BaCaIn₂O₂Sr₄ in I4/mmm, tetragonal was studied in DFT-HSE06 (remark: doubtful: the cell and its end members may not have kept one structure), where its energy of mixing from BaSr2InO and CaSr2InO in the P4/mmm structure equals 14.89 meV/atom.